The (N_C + N_C) complex in cubic diamond (C) (charge +1, spin 1/2, about D3d symmetry, nucleus: C with 4 C at 1.54 Å, 4.36 Å from the atom with the most spin, mean of 6 alike) was studied in PBEsol on HSE06 geometries, where its isotropic ¹³C hyperfine coupling constant equals 0.67 MHz, its dipolar ¹³C hyperfine coupling constant T (A∥ = a_iso + 2T) equals 0.20 MHz and its net spin within the atom's Voronoi cell equals 0.000 electrons.

The (C_Si + Cl_C) complex in 4H-SiC (4H polytype, charge 0, spin 1/2, on the hexagonal site of C and the quasi-cubic site of Si, about Cs symmetry, nucleus: C with 4 Si at 1.83 to 1.91 Å, 1.83 Å from the atom with the most spin, mean of 2 alike) was studied in HSE06, where its isotropic ¹³C hyperfine coupling constant equals 23.6 MHz, its dipolar ¹³C hyperfine coupling constant T (A∥ = a_iso + 2T) equals 2.15 MHz, its net spin within the atom's Voronoi cell equals 0.031 electrons, its l = 0 projected spin population in the atom's PAW sphere equals 0.003 electrons and its p contribution to the site's PAW-sphere spin magnetisation equals 0.004 electrons.